Simulation summary

* trigonal TlNiInF₆ (No. 149): r2SCAN+U formation energy per atom -2.45 eV/atom
* monoclinic Cs₂Na₂CeS₄ (No. 12): r2SCAN+rVV10 shifted to the HSE06 gap long-wavelength index of refraction 2.13, optical permittivity ε_opt 4.52, refractive index at a wavelength of 589 nm 2.34, Δn (long-wavelength limit) 0.135, optical birefringence at 589 nm 0.273, absorption threshold for vertical transitions at α = 1 μm⁻¹ 2.42 eV